| Crystal | Symmetry | Case | Functional | Frequency below which heat is carried (50%) [cm-1] | Frequency below which heat is carried (90%) [cm-1] |
|---|---|---|---|---|---|
| VO2F | Cc | at 300 K | r²SCAN | 104 | 426 |
| ZrSeS2 | P2_1/m | 300 K | r2SCAN+rVV10 | 58 | 151 |
| rubidium lithium hafnium sulfide RbLiHfS3 | Cmcm | 300 K | r²SCAN | 45 | 166 |
| Al2GeTe | I-42d | 600 K | r2SCAN+rVV10 | 43 | 94 |
| Y2O(CN2)2 | C2/c | 600 K | r²SCAN | 70 | 215 |
| lithium copper oxide LiCuO | I4/mmm | 300 K | r²SCAN | 59 | 183 |
| nickel cobalt fluoride NiCo2F6 | P4_2/mnm | 300 K | r2SCAN+U | 84 | 205 |
| ScAlTeO6 | P-31c | 600 K | r²SCAN | 95 | 286 |